When NaBiO3 (R-3) is measured, the density is 6.5 g/cm³ (given as relative density). Calculations on NaBiO3 in C2/m with r2SCAN+rVV10 yield a density of 6.28 g/cm3, a signed distance to the hull of all other phases (positive above) of 46 meV/atom and a cohesive energy of 3.72 eV atom⁻¹.

Calculations on HgSeSO7 in P2_1 with r2SCAN yield a net magnetic moment μ of 0.00 Bohr magnetons per atom.

Calculations on WB2P4 in P6_3mc with r2SCAN yield a bulk modulus of 162 GPa.

Calculations on GaP, doped with 10^19.85 cm⁻³ Zn, grown at 1000 °C with anion share 0.72 with our DFT code (r2SCAN) yield a log₁₀(p/cm⁻³) of 19.85, an acceptor ionization energy of 0.0431 eV and a supersaturation in energy terms of -0.166 eV.

With r2SCAN, we obtain for WPb2O5 in C2/m a net magnetic moment μ of 0.00 Bohr magnetons per atom.

With r2SCAN, we obtain for CuTiGe2 in P-3m1 an E_form of -0.13 eV atom⁻¹.

With Quantum ESPRESSO (PBE), we obtain for a zb-BN layer (thickness d = 20 µm, doping N = 2 × 10¹⁵ cm⁻³) a reverse breakdown voltage of 6270 V, a field at which the electron ionization coefficient α equals 10⁴ cm⁻¹ of 7.22 MV/cm and a hole ionization threshold of 6.37 eV.

Calculations on MoTaC2 in R-3m with r2SCAN+rVV10 yield a density of 11.69 g/cm3, a signed distance to the hull of all other phases (positive above) of 158 meV/atom, a cohesive energy of 7.74 eV atom⁻¹ and a DOS at the Fermi level of 0.43 per eV per atom.

With r2SCAN+rVV10, we obtain for LaSbOSe2 in P4/nmm an E_exf of 29.5 meV/Å^2 and an exfoliation energy excluding the vdW contribution of 13.1 meV/Å^2.

With our DFT code (r2SCAN), we obtain for GaP with 5% AlP, doped with 10^18.4 cm⁻³ Zn, grown at 1000 °C with anion share 0.55 and 10^−1 bar of hydrogen, annealed at 475 °C a log₁₀(p/cm⁻³) of 18.25, a log10 dopant solubility [cm^-3] of 20.34 and a supersaturation in energy terms of -0.998 eV.

Calculations on MgIBr in P-3m1 with r2SCAN+rVV10 yield an E_form of -1.44 eV atom⁻¹.

Calculations on defect chalcopyrite Ga2ZnTe4(102) (against: TiO2) with r2SCAN+rVV10 yield a semilocal ionization energy of 5.47 eV and an electron affinity χ from a semilocal functional of 4.09 eV.

Calculations on ATO-structured SiO2 (number of CH2 bridges = 12) with our DFT code (rVV10) yield an elastic stiffness under uniform volumetric strain of 36.8 GPa, a static dielectric constant εs of 4.01 and a H2O binding strength of 36.3 kJ/mol.

With our DFT code (PBEsol), we obtain for Si: silicon with 2 Pd and 1 H added, in charge state −1, structure 857d51 an energy change from the start of -0.35 eV.

Calculations on Al2MgSe2S2(0001) in R-3m with r2SCAN+rVV10 yield a valence band maximum below the vacuum level of 6.61 eV.

With r2SCAN, we obtain for CdGe2O5 in P-1 an atomic volume of 11.2 Å³/atom.

Experimentally, CdI2O6 (phase not stated) has a density of 6.48 g/cm³ (298 K). With r2SCAN+rVV10, we obtain for CdI2O6 in C2/c a density of 6.02 g/cm3, a signed distance to the hull of all other phases (positive above) of 29 meV/atom and a cohesive energy of 2.99 eV atom⁻¹.

With PBE, we obtain for L12 Sn3La in Pm-3m a net magnetic moment μ of 0.00 Bohr magnetons per atom.

With the Hubbard-I limit (on PBEsol, with multiplets scaled as the lanthanides' are), we obtain for Al2Pd5Np in I4/mmm a valence of the f ion in the Hubbard-I limit of 3 and a Hubbard-I excitation energy for fⁿ → fⁿ⁺¹ + valence-band hole of 3.6 eV.

Calculations on TiGeSb(112) in P4/nmm with r2SCAN yield a WF of 4.53 eV.

With r2SCAN+rVV10, we obtain for AlHF2 in Cc an E_form of -2.60 eV atom⁻¹.

Calculations on SnS containing 10^19 Li atoms/cm³, grown at 450 °C and anion richness 1 (0 = anion-poor, 1 = anion-rich) with HSE (33% exact exchange) defect energies in mass action yield a log₁₀(p/cm⁻³) of 19.12, a compensating charge density (log10 of the value in cm⁻³) of 13.52, a log10 dopant solubility [cm^-3] of 19.83 and a supersaturation in energy terms of -0.240 eV.

Calculations on the (40-1) surface of K2BaTe2 in C2/m with r2SCAN+rVV10 (remark: perhaps lowered by a distortion) yield a γ_surf of 0.26 J m⁻².

With the learned potential PET-MAD, at its own relaxed structure and not DFT's, we obtain for AcCuSi3 in I4mm a volume V after geometry optimisation with a machine-learned force field of 18.75 Å³/atom, a MLIP formation energy (MLIP-relaxed structures) of -0.279 eV atom⁻¹ and a MLIP energy above competing phases (MLIP-relaxed structures) of 102 meV/atom.